Within r2SCAN + SOC, electrons in YAl2N3 [Cmc21] is found to have a Seebeck coefficient at 600 K and a carrier concentration of 1e+18 cm⁻³ of -537 uV/K, a Seebeck coefficient at 600 K and a carrier concentration of 1e+19 cm⁻³ of -340 uV/K, a Seebeck coefficient at 600 K and a carrier concentration of 1e+20 cm⁻³ of -158 uV/K and a Seebeck coefficient at 600 K and a carrier concentration of 1e+21 cm⁻³ of -51 uV/K.

Holes in the valence band of ScMo₂O₇F [P2/c] was studied in HSE06 + SOC, where its (PF/τ)_max (300 K) equals 11 ×10¹⁰ W/(m K² s), its (PF/τ)_max (600 K) equals 28 ×10¹⁰ W/(m K² s) and its (PF/τ)_max (900 K) equals 42 ×10¹⁰ W/(m K² s).

Within r2SCAN + SOC, mobile electrons in CaGe₂O₅ [Pbam] is found to have a Seebeck coefficient at 900 K and a carrier concentration of 1e+18 cm⁻³ of -495 uV/K, a Seebeck coefficient at 900 K and a carrier concentration of 1e+19 cm⁻³ of -300 uV/K and a Seebeck coefficient at 900 K and a carrier concentration of 1e+20 cm⁻³ of -126 uV/K.

TiPd₄Al₅ [P4/mmm] was studied in DFT (r2SCAN), where its per-axis rms displacement of Ti atoms from equilibrium at 298 K equals 0.072 Å, its per-axis rms displacement of Pd atoms from equilibrium at 298 K equals 0.089 Å and its per-axis rms displacement of Al atoms from equilibrium at 298 K equals 0.080 Å.

Within DFT (r2SCAN), MgUB2O7 [Pbcm] is found to have a per-axis rms displacement of Mg atoms from equilibrium at 298 K of 0.081 Å, a per-axis rms displacement of U atoms from equilibrium at 298 K of 0.072 Å, a per-axis rms displacement of B atoms from equilibrium at 298 K of 0.092 Å and a per-axis rms displacement of O atoms from equilibrium at 298 K of 0.112 Å.

Within DFT (r2SCAN), La₂Bi₂Ti₃O₁₂ [Fmm2] is found to have an elastic constant C11 of 250 GPa, an elastic constant C12 of 62.2 GPa, an elastic constant C13 of 41.2 GPa, an elastic constant C22 of 136 GPa, an elastic constant C23 of 52.2 GPa and an elastic constant C33 of 229 GPa.

Ca₄Te₂SeS [P2/m] was studied in r2SCAN+rVV10, where its RMS atomic displacement (Ca, a axis, 298 K) equals 0.101 Å, its √⟨u_b²⟩ of Ca at 298 K equals 0.100 Å, its √⟨u_c²⟩ of Ca at 298 K equals 0.100 Å, its RMS atomic displacement (Te, a axis, 298 K) equals 0.094 Å, its √⟨u_b²⟩ of Te at 298 K equals 0.094 Å and its √⟨u_c²⟩ of Te at 298 K equals 0.092 Å.

Within DFT (r2SCAN), LiSbF₄ (lithium tetrafluoroantimonate(III)) [P2₁3] (remark: has imaginary modes; without LO-TO splitting) is found to have a highest-frequency Γ mode without LO–TO splitting of 587 cm⁻¹.

Within r2SCAN+rVV10, W₂MoSe₂S₄ [P3m1] is found to have a first-neighbor distance r(W–S) of 2.42 Å and a first-neighbor distance r(Mo–Se) of 2.51 Å.

Holes in the valence band of CaSnS₂ [P2₁/m] was studied in r2SCAN + SOC (remark: The undoped crystal's own electrons and holes change the coefficient by 10 μV/K or more up to 10¹⁸ per cm³ at 900 K, and the second set's often at heavier doping and lower temperature too. Those values hang on the gap, and on giving electrons and holes the same relaxation time. r2SCAN usually makes a gap too narrow. HSE06 gives these bands a gap of 0.81 eV), where its Seebeck coefficient at 300 K and a carrier concentration of 1e+18 cm⁻³ equals 370 uV/K, its Seebeck coefficient at 300 K and a carrier concentration of 1e+19 cm⁻³ equals 174 uV/K and its Seebeck coefficient at 300 K and a carrier concentration of 1e+20 cm⁻³ equals 29 uV/K.

MnHf(AsO4)2 [I-4m2] was studied in r2SCAN+U, where its per-axis rms displacement of Mn atoms from equilibrium at 0 K equals 0.043 Å, its per-axis rms displacement of Hf atoms from equilibrium at 0 K equals 0.027 Å, its per-axis rms displacement of As atoms from equilibrium at 0 K equals 0.033 Å and its per-axis rms displacement of O atoms from equilibrium at 0 K equals 0.058 Å.

Sr₆Y₂Al₄O₁₅ [C2] was studied in DFT (r2SCAN) (remark: signs depend on the cell's orientation), where its piezoelectric charge coefficient d14 equals -3.4 pC/N, its piezoelectric charge coefficient d16 equals 6.7 pC/N, its piezoelectric charge coefficient d21 equals 2.2 pC/N, its piezoelectric charge coefficient d22 equals 2.3 pC/N, its piezoelectric charge coefficient d23 equals -1.9 pC/N and its piezoelectric charge coefficient d25 equals 1.6 pC/N.

Within DFT (r2SCAN), Zr8C4O [P-4m2] is found to have an E_form of -1.07 eV/atom.

Within r2SCAN+rVV10, Sn3S4 [C2/m] (at 300 K) is found to have a phonon frequency below which 50% of the heat is carried of 44 cm⁻¹ and a phonon frequency below which 90% of the heat is carried of 144 cm⁻¹.

olivine-type Mn₂SiS₄ (calculated at 600 K) was studied in DFT (r2SCAN), where its cubic force at classical thermal amplitudes (% of harmonic) equals 25, its percent 4-phonon contribution to τ⁻¹ of heat-carrying phonons equals 16 and its percentage of κ_lat carried by phonon coherences equals 26.

Within r2SCAN+rVV10, ZrSe2 [R-3m] (at 600 K) is found to have a median speed of heat-carrying phonons along the highest-κ direction of 2.4 km/s and a median phonon lifetime (heat-carrying modes, κ_max direction) of 8.2 ps.

Within DFT (r2SCAN), Ca2BiNbO6 [Cmc21] is found to have a first moment of the normalized calcium partial phonon density of states of 209 cm⁻¹, a first moment of the normalized bismuth partial phonon density of states of 111 cm⁻¹, a first moment of the normalized niobium partial phonon density of states of 272 cm⁻¹ and a first moment of the normalized oxygen partial phonon density of states of 393 cm⁻¹.

Within r2SCAN+rVV10, CaSn₂N₂ [R3̄m] is found to have a specific heat at constant volume at 298 K of 0.348 kJ/(kg K).

Mobile electrons in Ga₈As₇P [F4̄3m] was studied in HSE06 + SOC, where its Seebeck coefficient at 300 K and a carrier concentration of 1e+18 cm⁻³ equals -174 uV/K, its Seebeck coefficient at 300 K and a carrier concentration of 1e+19 cm⁻³ equals -53 uV/K and its Seebeck coefficient at 300 K and a carrier concentration of 1e+20 cm⁻³ equals -84 uV/K.

BaRhAsO6 [P312] (at 300 K) was studied in DFT (r2SCAN), where its frequency ω at which the normalized cumulative κL of 100 nm grains reaches 50% equals 79 cm⁻¹ and its frequency ω at which the normalized cumulative κL of 100 nm grains reaches 90% equals 230 cm⁻¹.

HgCdSe₂ [P4̄m2] (calculated at 300 K) was studied in r2SCAN+rVV10, where its frequency ω at which the normalized cumulative κL of 100 nm grains reaches 50% equals 43 cm⁻¹ and its frequency ω at which the normalized cumulative κL of 100 nm grains reaches 90% equals 101 cm⁻¹.

Within DFT (r2SCAN), Sr3Sc2TeO9 [P-3m1] (remark: has imaginary modes) is found to have a minimum phonon frequency (negative if imaginary) of -141 cm⁻¹ and an ω_max of 827 cm⁻¹.

CaLaNS [R3m] was studied in DFT (r2SCAN), where its √⟨u_c²⟩ of Ca at 298 K equals 0.083 Å, its √⟨u_⊥c²⟩ of Ca at 298 K equals 0.101 Å, its √⟨u_c²⟩ of La at 298 K equals 0.078 Å, its √⟨u_⊥c²⟩ of La at 298 K equals 0.073 Å, its √⟨u_c²⟩ of N at 298 K equals 0.094 Å and its √⟨u_⊥c²⟩ of N at 298 K equals 0.098 Å.

Holes in the valence band of MoN₂ (molybdenum dinitride) [P6₃/mmc] was studied in HSE06 + SOC, where its Seebeck coefficient at 900 K and a carrier concentration of 1e+18 cm⁻³ equals 631 uV/K, its Seebeck coefficient at 900 K and a carrier concentration of 1e+19 cm⁻³ equals 434 uV/K, its Seebeck coefficient at 900 K and a carrier concentration of 1e+20 cm⁻³ equals 248 uV/K and its Seebeck coefficient at 900 K and a carrier concentration of 1e+21 cm⁻³ equals 103 uV/K.

Within DFT (r2SCAN), YRh3C [Pm-3m] is found to have a plasma frequency of 2.0 eV, an rms electron speed at EF of 0.47 ×10⁶ m/s, an Allen–Dynes logarithmically averaged phonon energy of 16 meV, a coupling-weighted RMS phonon energy of 25 meV, an electron-phonon coupling constant λ times mean square phonon energy of 78 meV² and a phonon energy ħω where cumulative λ(ω) reaches λ/2 of 16 meV.

Holes in the valence band of Al₂GeS [I4̄2d] was studied in HSE06 + SOC, where its Seebeck coefficient at 600 K and a carrier concentration of 1e+18 cm⁻³ equals 749 uV/K, its Seebeck coefficient at 600 K and a carrier concentration of 1e+19 cm⁻³ equals 551 uV/K, its Seebeck coefficient at 600 K and a carrier concentration of 1e+20 cm⁻³ equals 357 uV/K and its Seebeck coefficient at 600 K and a carrier concentration of 1e+21 cm⁻³ equals 185 uV/K.

YbClF [P4/nmm] was studied in r2SCAN + SOC (remark: The undoped crystal's own electrons and holes change the coefficient by 10 μV/K or more up to 10¹⁹ per cm³ at 300 K, up to 10²¹ at 600 K and up to 10²¹ at 900 K, and the second set's often at heavier doping and lower temperature too. Those values, of which some even have their sign reversed, hang on the gap, and on giving electrons and holes the same relaxation time. r2SCAN usually makes a gap too narrow. HSE06 gives these bands a gap of 2.61 eV; The holes are so heavy that they may hop rather than move in bands, which the calculation assumes), where its intrinsic S at 600 K equals -329 uV/K and its intrinsic S at 900 K equals -226 uV/K.

Within DFT (r2SCAN), InP₄N₇ [Pmn2₁] is found to have an elastic constant C44 of 83.6 GPa, an elastic constant C55 of 96.6 GPa and an elastic constant C66 of 95.2 GPa.

Within DFT (r2SCAN), Ta₅AuS [F4̄3m] is found to have a first moment of the normalized tantalum partial phonon density of states of 134 cm⁻¹, a first moment of the normalized gold partial phonon density of states of 116 cm⁻¹ and a first moment of the normalized sulfur partial phonon density of states of 296 cm⁻¹.

PbNiF₆ [R3̄] was studied in r2SCAN+U and HSE06, where its ε_inf equals 2.60, its phonon contribution to the static permittivity equals 3.26, its refractive index n equals 1.61, its linear birefringence equals 0.026, its sub-gap reflectivity R equals 0.055 and its αe equals 8.91 Å³ per formula unit.

Mobile electrons in oxide argyrodite Li₆O(PO₄)Br was studied in r2SCAN + SOC, where its (PF/τ)_max (300 K) equals 3.1 ×10¹⁰ W/(m K² s), its (PF/τ)_max (600 K) equals 8.5 ×10¹⁰ W/(m K² s) and its (PF/τ)_max (900 K) equals 15 ×10¹⁰ W/(m K² s).

Within DFT (r2SCAN), RbH₃P₂O₆ [P1̄] is found to have a specific heat at constant volume at 298 K of 0.666 kJ/(kg K).